Simulation summary

Compound  Space group  Theory  Magnetisation μ0M in r2SCAN [T]
tetragonal manganese cobalt silicide Mn2CoSi  P4/nmm, no. 129  DFT (r2SCAN)  0.30